crystal  symmetry  system  theory  remark  site energy of the solute embedded in the step edge in place of one iridium atom [eV]  relative energy of the solute on a first-layer Ir lattice site at the base of the step [eV]  relative energy of the step-bound adatom configuration (additional Ir atom taken at the bulk energy per atom) [eV]  E_site (solute adatom on the terrace, μ_Ir = E_bulk per atom) [eV]
Ir  Fm-3m, #225  cobalt as a solute on the (111) face, close-packed B step (triangular riser) of the non-reconstructed (332) vicinal face, 12.5 Å terrace width, Co line density 1 per 8.1 Å of step, reference state: Co dopant in a topmost-layer Ir site midway across the terrace  RPBE on rescaled PBEsol geometries  not checked against measurements  -0.29  0.15  0.11  0.66